Within DFT-r2SCAN, Co3RuNb2(10-10) surface [P63/mmc, No. 194] (4.1 Å thin film) is found to have a mean distance to the nearest neighbour of 2.404 Å, a distance between the film's outermost nuclei of 2.834 Å and a shortest distance between two atoms of 2.224 Å. Co6Nb5Ta2(10-11) surface [R-3m, No. 166] (4.2 Å thin film) was studied in DFT-r2SCAN, where its mean distance to the nearest neighbour equals 2.505 Å, its distance between the film's outermost nuclei equals 3.454 Å and its shortest distance between two atoms equals 2.416 Å. Within DFT-r2SCAN, the (11-20) surface of InSbSnS [R3m] (4.8 Å film) is found to have a mean distance to the nearest neighbour of 2.636 Å, a distance between the film's outermost nuclei of 3.421 Å and a shortest distance between two atoms of 2.559 Å. PdFe2Ti3(110) surface [P4/mmm, No. 123] (4.1 Å thin film) was studied in DFT-r2SCAN, where its mean distance to the nearest neighbour equals 2.414 Å, its distance between the film's outermost nuclei equals 2.095 Å and its shortest distance between two atoms equals 2.326 Å. Ir8Hf(110) surface [I4/mmm, No. 139] (11.6 Å thin film) was studied in DFT-r2SCAN, where its mean distance to the nearest neighbour equals 2.675 Å, its distance between the film's outermost nuclei equals 9.609 Å and its shortest distance between two atoms equals 2.633 Å. The (10-10) surface of Ru3CuAl2 [P-3m1] (10.9 Å film) was studied in DFT-r2SCAN, where its mean distance to the nearest neighbour equals 2.476 Å, its distance between the film's outermost nuclei equals 9.523 Å and its shortest distance between two atoms equals 2.406 Å. Within DFT-r2SCAN, Cu5Ag2(100) surface [I4/mmm, No. 139] (5.5 Å thin film) is found to have a mean distance to the nearest neighbour of 2.503 Å, a distance between the film's outermost nuclei of 4.318 Å and a shortest distance between two atoms of 2.430 Å. Within DFT-PBEsol, the (001) surface of CoSe2 [Fd-3m] (4.8 Å film) is found to have a mean distance to the nearest neighbour of 2.242 Å, a distance between the film's outermost nuclei of 3.084 Å and a shortest distance between two atoms of 2.218 Å.